DFT results

Crystal; Symmetry; Case; Functional; Remark; Result
ZrN; Fm3̄m, cubic; W diffusion by exchange with a vacancy, on Zr's site, paired with a vacancy of Zr; optB86b-vdW on r²SCAN geometries; "not checked against measurements; activation energies built on it missed their lab check"; "migration barrier in all three dimensions 4.01 eV; highest saddle-point energy for solute jumps, relative to the most stable solute–vacancy pair 4.01 eV"
tetragonal GeO₂; -; interstitial Ru diffusion, path: the lowest for long-range travel along one line, charge +2; HSE06 hybrid DFT; not checked against measurements; migration energy 2.76 eV
Ti₂CN; I4₁/amd, tetragonal; migration of the Ti vacancy, an ordered alloy, self-diffusion; r2SCAN meta-GGA; "not checked against measurements; activation energies built on it missed their lab check"; migration barrier in all three dimensions 4.57 eV
diffusion of the Cu self-interstitial along the (211) twin boundary in θ-CuAl2; -; -; RPBE; not checked against measurements; "energy barrier to migration along [011̄] 0.98 eV; in-plane migration barrier perpendicular to [011̄] 0.98 eV; migration barrier along the easiest direction, referenced to bulk 0.38 eV; migration barrier in the easiest direction minus the bulk's, plus the segregation energy -0.29 eV"
TiC; Fm3̄m, cubic; Cu diffusion by exchange with a vacancy, on Ti's site, paired with a vacancy of Ti; r2SCAN meta-GGA; "not checked against measurements; a lower path may be missing; activation energies built on it missed their lab check"; "activation energy for migration in the [111] direction 4.35 eV; upper-bound activation energy for migration in three dimensions 4.36 eV; highest saddle-point energy for solute jumps, relative to the most stable solute–vacancy pair 2.50 eV"
cubic Y₂O₃; -; Ge–vacancy pair moving on the Y sublattice, path: the lowest for long-range travel, charge -2; r2SCAN meta-GGA; not checked against measurements; migration energy 2.56 eV
the W vacancy on bcc W(310); -; in a larger cell of 156 sites, ideal cut; RPBE; the same calculation in r2SCAN missed its lab check on pure metals' adatoms; "migration energy barrier in the [001] direction 1.96 eV; migration energy Em for motion across [001] 2.58 eV"
HfO₂; Pca2₁, orthorhombic; Ti–vacancy pair moving on the Hf sublattice, path: the lowest for long-range travel along one line, charge -4; DFT (PBEsol); not checked against measurements; migration energy 2.26 eV
diffusion of the O self-interstitial along the (10-14) twin boundary in corundum Al2O3; -; charge -2; DFT (PBEsol); "not checked against measurements; no finite-size charge correction; the two grains differ in potential"; "energy barrier to migration along [1̄21̄0] 1.62 eV; energy barrier to migration along [2̄021] 1.12 eV; migration barrier along the easiest direction, referenced to bulk 0.62 eV"
TiN; Fm3̄m, cubic; Cu diffusion by exchange with a vacancy, on N's site, paired with a vacancy of N; optB86b-vdW on r²SCAN geometries; "not checked against measurements; activation energies built on it missed their lab check"; "migration barrier in all three dimensions 2.86 eV; highest saddle-point energy for solute jumps, relative to the most stable solute–vacancy pair 1.97 eV"
CuAl; C2/m; Al vacancy, cell with β = 125°; DFT (PBEsol); "the same calculation in r2SCAN missed its lab check on diffusion in compounds; its lowest form is Cu vacancy plus Cu on Al's site; the path runs obliquely to this direction"; "activation energy for migration along [001] 1.13 eV; c-axis diffusion activation energy Q, E_f + Em, stoichiometric composition at 300 °C 1.92 eV; migration barrier along the c axis relative to the lowest metastable state on the path 0.90 eV"
NiSi; Pnma; Ni migration by the vacancy mechanism, self-diffusion, axes b < a < c; RPBE on r²SCAN geometries; "not checked against measurements; an upper bound; activation energies built on it missed their lab check"; migration barrier in all three dimensions 2.29 eV